First-principles data

With GGA-PBEsol, we obtain for vacancies created by randomly removing Ta atoms in Al₃Ta (#139) (D0₂₂ structure, 6.2 defects per 100 lattice sites, i.e. 25% of the Ta sublattice) a minimum Ta–Ta nearest-neighbor distance of 3.75 Å, a minimum interatomic distance r_min for Ta-Al pairs of 2.68 Å and a minimum Al–Al nearest-neighbor distance of 2.64 Å.